First-principles data

Task: estimate the PBEsol result for a (110)-oriented MoPt2-type VPt$_{2}$ surface (8.9 Å slab).
Answer: density of electronic states g(E) within roughly 0.2 eV on either side of the Fermi level 1.189 states/eV per atom

Task: estimate the LDA result for the (111) surface of VPt3 in Pm-3m (6.8 Å film).
Answer: density of electronic states g(E) within roughly 0.2 eV on either side of the Fermi level 1.296 states/eV per atom, spin polarization near the Fermi level 45.41 % and largest local spin magnetic moment μ$_{spin}$ 1.073 μB

Task: estimate the PBEsol result for a (010)-oriented Cu$_{2}$PdSn surface in P2$_{1}$/m (8.8 Å slab).
Answer: density of electronic states g(E) within roughly 0.2 eV on either side of the Fermi level 0.366 states/eV per atom

Q: What does PBE give for a (11$\bar{2}$0)-oriented CoAg surface in P$\bar{6}$m2 (6.8 Å slab) (remark: doubtful)?
A: The density of electronic states g(E) within roughly 0.2 eV on either side of the Fermi level is 1.151 states/eV per atom.

Task: estimate the PBE result for an ultrathin sheet of 3R-TaS$_{2}$ (3-layer stack).
Answer: density of electronic states g(E) within roughly 0.2 eV on either side of the Fermi level 0.726 states/eV per atom

Task: estimate the r2SCAN result for Sn$_{2}$Pb$_{3}$Si$_{3}$ in P3m1 (remark: doubtful).
Answer: density of electronic states g(E) within roughly 0.2 eV on either side of the Fermi level 0.266 states/eV per atom

Q: What does PBEsol give for PtCoO2 in R-3m?
A: The density of electronic states g(E) within roughly 0.2 eV on either side of the Fermi level is 0.163 states/eV per atom.

Task: estimate the PBEsol result for the (110) surface of MnFeNi2 in Pmmm (8.0 Å film) (remark: not the ground state).
Answer: density of electronic states g(E) within roughly 0.2 eV on either side of the Fermi level 1.186 states/eV per atom, spin polarization near the Fermi level -17.79 % and largest local spin magnetic moment μ$_{spin}$ 3.448 μB